DFT results

fcc Zr | PET-OMat-S (machine-learned potential) | energy with respect to the hexagonal close-packed structure 33.37 meV per atom